First-principles data

formula & space group & system & theory & remark & result & observed \\
\hline
quartz-type GeO₂ & - & (0001) facet, thickness t = 7.6 Å & DFT (PBEsol) & - & conduction band minimum below the vacuum level 5.44 eV & - \\
A15 Nb₃Ge & Pm3̄n & - & DFT (r2SCAN) & - & near-Fermi-level density of states (DOS, window half-width ≈ 0.4 eV) 1.062 states/eV per atom & - \\
Mg3Zn2CdTe6 & Cm & - & GLLB-SC & - & average electron effective mass 0.14 m_e & - \\
orthorhombic BaGe & Cmcm & Ca_Ba, 1 out of 16 & DFT (LDA) & - & near-Fermi-level density of states (DOS, window half-width ≈ 0.4 eV) 0.429 states/eV per atom & - \\
cubic Mg₂Ge & - & (311) facet, thickness t = 13.4 Å & HSEsol & - & electron work function 3.98 eV & - \\
monoclinic Pb₅Sn₃Se₈ & P2/m & neutral Se_Pb (site 3 of 3), 32-atom host supercell, chemical potentials taken from the elemental phases & PET-OMat-S (machine-learned potential) & - & formation energy E_f 2.17 eV & - \\
HfZrO₄ & - & (010) surface slab, ≈10-Å-thick layer, indices in the ordered crystal's lattice basis & DFT (PBEsol) & - & ionization energy 7.10 eV & - \\
hexagonal YLuO₃ & P6₃/mmc & (112̄0) facet, thickness t = 3.6 Å & DFT (PBEsol) & - & ionization energy 5.19 eV & - \\
rhombohedral TiCrC₂ & R3̄m & neutral V_Cr, 28-atom host supercell, chemical potentials taken from the elemental phases & DFT (PBEsol) & - & formation energy E_f 4.98 eV & - \\
rhombohedral CdScInO₄ & R3m & (112̄0) facet, thickness t = 3.5 Å & HSE06+D3(BJ) & - & computed band gap 3.26 eV & - \\
rutile-type CaBr₂ & P4₂/mnm & (001) facet, thickness t = 11.0 Å & DFT (PBE) & - & ionization energy 6.38 eV & - \\
antiperovskite Sc₃AlC & Pm3̄m & neutral Al_C, 40-atom host supercell, chemical potentials taken from the elemental phases & vdW-DF-C09 & doubtful: it includes the strain energy of another functional's geometry & formation energy E_f 6.22 eV & - \\
Nb2Cr2CN & P4mm & - & PET-OMat-S (machine-learned potential) & - & Hill-averaged shear modulus GH 136.3 GPa; isotropic Young's modulus in the Voigt–Reuss–Hill (VRH) scheme 347.3 GPa; elastic stiffness c11 409.8 GPa; elastic stiffness c12 213.1 GPa; elastic stiffness c13 147.9 GPa; elastic stiffness c33 466.2 GPa & - \\
GaSe & - & neutral V_Se (site 2 of 3) in a sheet, 36-atom supercell & HSE06@PBE & - & computed largest gap near EF 1.841 eV; computed HOMO-LUMO gap 1.841 eV & - \\
Hf2Ta2S4Te3Se & - & sheet & PET-OMat-S (machine-learned potential) & - & mixing energy relative to isostructural HfTaS₂Se₂ and HfTaS₂Te₂ sheets 1.628 meV per atom & - \\
hexagonal HgZnS₂ & P6₃mc & (101̄0) facet, thickness t = 10.2 Å & DFT (PBEsol) & - & ionization energy 5.49 eV & - \\
RuNiAl6 & P-6m2 & - & DFT (LDA) & - & softest optical mode frequency at q = 0 (negative if unstable) 98.64 cm-1 & - \\
orthorhombic GeSiO₄ & Cmmm & neutral Si_Ge, 24-atom host supercell, chemical potentials taken from the elemental phases & DFT (PBEsol) & doubtful: it includes the strain energy of another functional's geometry & formation energy E_f -2.70 eV & - \\
rhombohedral IrCo₃Si₄ & R3 & neutral V_Co, 32-atom host supercell, chemical potentials taken from the elemental phases & rSCAN & doubtful: it includes the strain energy of another functional's geometry & formation energy E_f 0.98 eV & - \\
monoclinic TiSiC₂ & Cm & N_C (site 3 of 10), 1 out of 20 & DFT (r2SCAN) & - & energy of substitution -2.44 eV & - \\
monoclinic InAlPAs & Cc & - & HSE06@PBE & - & computed lowest direct band-gap energy E_dir 2.018 eV & - \\
Sn₃S₄Se₂ & - & P_S (site 2 of 4) in a sheet, 1 out of 12 & hybrid DFT (HSE06) & doubtful & computed largest gap near EF 0.701 eV; net spin magnetisation per cell 1 Bohr magnetons & - \\
orthorhombic Ni₂GaAs & Pmc2₁ & - & MACE-MPA-0 (machine-learned potential) & - & softest optical mode frequency at q = 0 (negative if unstable) 83.07 cm-1 & - \\
orthorhombic GeSnO₄ & Cmmm & (010) facet, thickness t = 6.6 Å & HSE06@PBE & - & computed lowest direct band-gap energy E_dir 2.881 eV & - \\
orthorhombic LaTaO₄ & - & Hf_Ta, 1 out of 4 & DFT (r2SCAN) & - & net spin magnetisation per cell 1 Bohr magnetons; maximum local spin moment 0.113 Bohr magnetons & - \\
orthorhombic CoNiGeSi & Pmn2₁ & (010) facet, thickness t = 5.3 Å & DFT (PBE) & - & electron work function 4.70 eV & - \\
rhombohedral NaFeO₂ & R3̄m & (112̄0) facet, thickness t = 5.7 Å & WC & - & magnetization M 0.62 μB per atom & - \\
orthorhombic TiNiGe₂ & Pmn2₁ & - & DFT (r2SCAN) & - & near-Fermi-level density of states (DOS, window half-width ≈ 0.2 eV) 0.440 states/eV per atom & - \\
orthorhombic ZrO₂ & Pca2₁ & (010) facet, thickness t = 5.1 Å & DFT (LDA) & doubtful: it includes the strain energy of another functional's geometry & E_surf 1.92 J/m2 & ZrO2 (monoclinic, P21/c): mean surface energy 2.9 J/m² (surface enthalpy, hydrated surface, averaged over facets, calorimetry on nanoparticles) \\
cubic CaPt₃O₄ & Pm3̄n & - & DFT (LDA) & - & near-Fermi-level density of states (DOS, window half-width ≈ 0.4 eV) 0.213 states/eV per atom & - \\
orthorhombic Sn₂S₃Se & Imm2 & - & HSE06@PBE & - & computed largest gap near EF 1.345 eV; computed HOMO-LUMO gap 1.345 eV & - \\
tetragonal SiO₂ & I4₁/amd & (100) facet, thickness t = 3.5 Å & DFT (PBEsol) & - & conduction band minimum below the vacuum level 3.18 eV & SiO2 (amorphous): electron affinity 0.9 eV (298 K) \\